Calculated properties

SnSi2 (I4/mmm); LDA; volume per atom 18.6 Å3/atom
MoTiCr2N4 (P2/m), on the lattice of HfTiCr2N4; PBEsol; magnetic moment per atom 0.49 μ_B/atom
PbS$_{3}$Sn (No. 160); PBE; average DOS within approximately ±0.2 eV of the Fermi level 0.152 states/eV per atom
Ag$_{3}$AsSe$_{3}$ (No. 161), external pressure of 3 GPa; r2SCAN; ΔV/V$_{0}$ -8.181 %